Computed values

| compound | space group | case | functional | remark | result |
|---|---|---|---|---|---|
| tetragonal La5PtZn4 | P4/mmm, no. 123 | (101) surface plane, 14.5 Å film | vdW-DF2 | doubtful: it includes the strain energy of another functional's geometry | surface energy γ 0.91 J m⁻² |
| tetragonal Nb5Mo4Fe | P4/mmm, no. 123 | (110) surface plane, 9.0 Å film | DFT-HSE06 | - | magnetization M 0.21 μB per atom |
| triclinic Ge6SSeTe4 | P1, no. 1 | neutral Ge-site vacancy (next to 1 S and 5 Te), 24-atom cell, from the pure elements | r²SCAN+rVV10+SOC | doubtful: it includes the strain energy of another functional's geometry | defect formation energy 0.52 eV |
| orthorhombic MnGaB | Cmmm, no. 65 | - | DFT-PBEsol | - | electronic density of states near the Fermi level (within about 0.2 eV) 0.491 states/eV per atom |
| rhombohedral CaLaAsSe | R3m, no. 160 | - | DFT-HSE06 | - | formation energy per atom -1.95 eV per atom |
| orthorhombic LuSeO3Cl | Pnma, no. 62 | (010) surface plane, 6.8 Å film | DFT-PBEsol | - | ionisation energy 7.31 eV |
| Ta2Nb5Pd | I4/mmm | neutral Nb-on-Pd antisite, 32-atom cell, from the pure elements | DFT-PBEsol | - | defect formation energy 0.60 eV |
| trigonal Rb2NaRhCl6 | P-3m1, no. 164 | (10-10) surface plane, 12.0 Å film | DFT-r2SCAN | - | electron affinity (EA) 3.46 eV |
| rhombohedral AgSnBi | R-3m, no. 166 | (11-20) surface plane, 4.5 Å film | DFT-r2SCAN | - | work function φ 4.35 eV |
| monoclinic Mg2GeSiO6 | P21/c, no. 14 | - | r²SCAN+rVV10 | - | volume 8.6 Å^3/atom |
| orthorhombic Pt2Cu5Zn | Pbam, no. 55 | - | optB86b-vdW | - | electronic density of states near the Fermi level (within about 0.4 eV) 0.249 states/eV per atom |
| RbCrSe2 | P-3m1 | - | DFT-PBEsol | - | maximum site-projected spin moment 2.882 μB |